Calculated properties

monoclinic MoSb₂Se [P2₁/c] / DFT (r2SCAN) / elastic constant (C11): 124 GPa / elastic constant (C12): 43.2 GPa / elastic constant (C13): 14.8 GPa / elastic constant (C22): 91.1 GPa / elastic constant (C23): 21.4 GPa / elastic constant (C33): 77.8 GPa